r2SCAN meta-GGA gives TiNi5P in P4/mmm a 3d orbital population per Ti atom (occupied states) of 2.9, a normalized first moment of the occupied Ti 3d projected density of states about E_F of -3.12 eV, a 3d orbital population per Ni atom (occupied states) of 8.8, a normalized first moment of the occupied Ni 3d projected density of states about E_F of -2.64 eV, a 3p orbital population per P atom (occupied states) of 3.9 and a normalized first moment of the occupied P 3p projected density of states about E_F of -5.96 eV. r2SCAN meta-GGA gives Rh2Se3 in Pbcn a 4d orbital population per Rh atom (occupied states) of 8.0, a normalized first moment of the occupied Rh 4d projected density of states about E_F of -2.93 eV, a 4p orbital population per Se atom (occupied states) of 4.3 and a normalized first moment of the occupied Se 4p projected density of states about E_F of -4.08 eV. r2SCAN+rVV10 predicts that C11H17NO6 in P21 has a 2p orbital population per N atom (occupied states) of 3.6 and a barycentre of the filled part of the N 2p band referenced to the valence band edge E_v of -4.58 eV. r2SCAN meta-GGA gives In4Cu2La in Pnma a 5d orbital population per La atom (occupied states) of 2.4, a normalized first moment of the occupied La 5d projected density of states about E_F of -2.52 eV, a 4f orbital population per La atom (occupied states) of 0.2, a normalized first moment of the occupied La 4f projected density of states about E_F of -1.44 eV, a 3d orbital population per Cu atom (occupied states) of 9.7 and a normalized first moment of the occupied Cu 3d projected density of states about E_F of -3.30 eV. r2SCAN meta-GGA predicts that Sn2CoLa2 in C2/m has a 5d orbital population per La atom (occupied states) of 2.2, a normalized first moment of the occupied La 5d projected density of states about E_F of -1.83 eV, a 4f orbital population per La atom (occupied states) of 0.1, a normalized first moment of the occupied La 4f projected density of states about E_F of -1.27 eV, a 3d orbital population per Co atom (occupied states) of 7.7 and a normalized first moment of the occupied Co 3d projected density of states about E_F of -1.99 eV. r2SCAN+rVV10 gives Sn3PbCl8 in Pm-3m a 3p orbital population per Cl atom (occupied states) of 5.5 and a barycentre of the filled part of the Cl 3p band referenced to the valence band edge E_v of -2.28 eV. r2SCAN meta-GGA predicts that Cr8Ga3AgSe16 in P-4m2 has a 4d orbital population per Ag atom (occupied states) of 9.8, a normalized first moment of the occupied Ag 4d projected density of states about E_F of -4.44 eV, a 4s orbital population per Ga atom (occupied states) of 1.1, a normalized first moment of the occupied Ga 4s projected density of states about E_F of -8.07 eV, a 4p orbital population per Ga atom (occupied states) of 1.6 and a 3d orbital population per Cr atom (occupied states) of 4.7. r2SCAN+rVV10 gives C16H22N10O10 in P-1 a 2p orbital population per C atom (occupied states) of 2.9, a barycentre of the filled part of the C 2p band referenced to the valence band edge E_v of -5.40 eV, a 1s orbital population per H atom (occupied states) of 0.7, a barycentre of the filled part of the H 1s band referenced to the valence band edge E_v of -5.76 eV, a 2p orbital population per O atom (occupied states) of 4.5 and a barycentre of the filled part of the O 2p band referenced to the valence band edge E_v of -3.62 eV. r2SCAN meta-GGA predicts that Pt3NiLa2As4 in P-4m2 has a 5d orbital population per La atom (occupied states) of 2.2, a normalized first moment of the occupied La 5d projected density of states about E_F of -3.06 eV, a 4f orbital population per La atom (occupied states) of 0.2, a normalized first moment of the occupied La 4f projected density of states about E_F of -2.00 eV, a 3d orbital population per Ni atom (occupied states) of 8.9 and a normalized first moment of the occupied Ni 3d projected density of states about E_F of -1.52 eV. r2SCAN meta-GGA gives GaCo4Mn2Si in R-3m a 4p orbital population per Ga atom (occupied states) of 2.7, a normalized first moment of the occupied Ga 4p projected density of states about E_F of -3.84 eV, a 3p orbital population per Si atom (occupied states) of 3.2 and a normalized first moment of the occupied Si 3p projected density of states about E_F of -4.56 eV. r2SCAN+rVV10 predicts that NbTe5 in Cmcm has a 4d orbital population per Nb atom (occupied states) of 4.3, a normalized first moment of the occupied Nb 4d projected density of states about E_F of -2.92 eV, a 5s orbital population per Te atom (occupied states) of 1.9, a normalized first moment of the occupied Te 5s projected density of states about E_F of -11.76 eV, a 5p orbital population per Te atom (occupied states) of 4.1 and a normalized first moment of the occupied Te 5p projected density of states about E_F of -3.50 eV. r2SCAN meta-GGA predicts that RuAsSe in P21/c has a 4d orbital population per Ru atom (occupied states) of 7.3, a barycentre of the filled part of the Ru 4d band referenced to the valence band edge E_v of -2.42 eV, a 4s orbital population per As atom (occupied states) of 1.7, a barycentre of the filled part of the As 4s band referenced to the valence band edge E_v of -10.80 eV, a 4p orbital population per As atom (occupied states) of 3.3 and a barycentre of the filled part of the As 4p band referenced to the valence band edge E_v of -3.29 eV.